{"formula": "AlH3(N(CH3)3) adsorbed on Ru(0001) precovered with 1.3 hfac per nm²", "case": "1.59 nm² cell, hfac: hexafluoroacetylacetonate", "xc": "rev-vdW-DF2", "remark": "this method missed its lab check on clean surfaces; it may split as it lands", "chemisorption or physisorption energy (negative if bound) [eV]": -4.61}
{"formula": "1,3-cyclohexadiene adsorbed on Rh(111) precovered with 3.0 PF₃ per nm²", "case": "1.01 nm² cell, chd: 1,3-cyclohexadiene", "xc": "rev-vdW-DF2", "shortest adsorbate-to-substrate C–Rh bond distance [Å]": 2.14, "longest C–C bond in the adsorbed species [Å]": 1.52}
{"formula": "α-quartz SiO2(0001) with 9.7 F per nm²", "case": "etch step (*O)2SiF2 + ClF3(g) → (*O)SiF3 + *OClF2 (ClF3 breaking the Si-O back bond), 1.44 nm² cell", "xc": "r2SCAN+rVV10", "bond length of the newly formed Si–F bond in the product state [Å]": 1.57, "bond length of the newly formed O–Cl bond in the product state [Å]": 1.83}
{"formula": "proton-transfer transition state of the gas-phase ligand exchange Al(CH₃)₂Cl + CH₃CH(CH₃)OH → Al(CH₃CH(CH₃)O)(CH₃)Cl + CH₄", "case": "on the S = 0 spin surface", "xc": "ωB97X-D3(BJ)", "magnitude of the imaginary wavenumber [1/cm]": 1364, "aluminum–hydrogen interatomic distance for the additional bond joining the reactants [Å]": 1.79, "Mayer bond order of the extra aluminum–hydrogen bond connecting the two reactant fragments": 0.15, "Hirshfeld group charge Q of the atoms originating from the first reactant [e]": -0.05}